Within PBEsol, the band of the O-H stretch of OH bonded to Si (one mode per cell) at the reacting site before the step O-SiMe3* + SiH2(NEt2)2 → O-SiH2(NEt2)* + SiMe3(NEt2) (earlier: SiMe3(NMe2) binds at O-H and loses NMe2 as HNMe2) on (101) surface of α-cristobalite SiO2 with 4.9 Q³ silanols/nm² (1.6 nm² surface cell) (remark: such values missed their lab check in r2SCAN+rVV10) is found to have a harmonic frequency of 3652 cm⁻¹. Within PBEsol, the band of the C-C stretch of CH3 bonded to C (mixed with the C-C stretch of CH bonded to two C; the higher in wavenumber of 2 such; 2 modes per cell) at the reacting site after the step Si-H* + Ir(acac)3 → Si-Ir(acac)2* + Hacac on Si(100)-(2×1), with one H on each dimer atom (1.2 nm² cell) (remark: the product may have lower forms) is found to have an intensity-weighted harmonic frequency ΣI_iω_i/ΣI_i of 1268 cm⁻¹.